Computed values

[r2SCAN+rVV10] L12 Pt3Cr, Pt-site Au, on 1 of 24 sublattice sites: substitution energy E_sub = 0.58 eV
[r2SCAN+rVV10] LiNbO3-type MgTiO3 (R3c), Te substituting for Mg, 1 in 8: substitution energy E_sub = 8.59 eV
[r2SCAN meta-GGA] SnGa2Ag9 (#123), Ag-site Cd (site 2 of 4), on 1 of 18 sublattice sites (remark: doubtful): substitution energy E_sub = 0.02 eV
[HSE06 hybrid DFT] Hf5Si4 (#92), Hf-site Ta (6-fold site), on 1 of 20 sublattice sites: substitution energy E_sub = -0.06 eV
[r2SCAN meta-GGA] Sr2CuO3 (Immm), Rh substituting for Sr, 1 in 10 (remark: doubtful: the cells may be in different spin or electronic states, so their differences needn't come from the stated change): substitution energy E_sub = 6.02 eV
[DFT (PBEsol)] Gd2Ge2O7 (#12), O-site S (site 3 of 3), on 1 of 21 sublattice sites: substitution energy E_sub = 2.66 eV
[rMS-RPBEl] Fe3Ge (#225), Ge-site Bi, on 1 of 8 sublattice sites (remark: doubtful: it includes the strain energy of another functional's geometry): substitution energy E_sub = 2.58 eV
[r2SCAN meta-GGA] GaIn2P3 (#146), In-site Si (site 2 of 2), on 1 of 16 sublattice sites (remark: doubtful): substitution energy E_sub = 1.19 eV